We ran rigid-ion Morse (force field) on Mg3ZnSi2O8 in P-3m1 (remark: without LO-TO splitting) and found that its highest zone-center phonon is 886 cm-1.
We ran r2SCAN on BaZn2GaSn in I4mm, #107 and found that its resistivity times mean free path, ρλ (along c) is 19.08 10⁻¹⁶ Ω m².
We ran r2SCAN on RuCo2GeSi2 in P4mm and found that its density of states within about 0.2 eV of the Fermi level is 0.218 states/eV per atom, its spin polarisation near the Fermi level is 9.23 % and its largest spin moment on one atom is 0.985 μB.
We ran HSE06 on MgRu2B2 in P4/mbm, #127 and found that its formation energy is -0.36 eV/atom.
When TaNi4Al5 in P4/mmm, #123 is calculated with HSE06, the calculated band gap is 0.00 eV.
When Ga2AlSb3 in P3m1 is calculated with HSE06, the lowest optical phonon at the zone centre (negative if imaginary) is 30.96 cm⁻¹.
We ran LDA on Pb6STe5 in P-3m1, #164 and found that its lowest optical phonon at the zone centre (negative if imaginary) is 14.76 cm⁻¹.
When In3Al2As2Bi3 in Imm2, #44 is calculated with r2SCAN, the volume is 31.8 Å³/atom.
We ran r2SCAN on Cd5ZnS4Te2 in P3m1 (remark: doubtful: the gap is so narrow that the bands may be inverted) and found that its electron effective mass is 0.11 m_e.
When Sc3VP4 in P3m1, #156 is calculated with HSE06, the density of states within about 0.2 eV of the Fermi level is 0.070 states/eV per atom, the shear modulus (Hill average) is 79.93 GPa, the Young's modulus (Hill average) is 194.9 GPa, the elastic constant C11 is 197.6 GPa, the elastic constant C12 is 60.42 GPa and the elastic constant C13 is 74.54 GPa.
We ran LDA on HfGeSi2O8 in Immm, #71 and found that its electron effective mass is 0.39 m_e.
We ran PBEsol on GaAlN2 in R3m (+1% biaxial strain in the (10-10) plane) and found that its volume is 11.1 Å³/atom.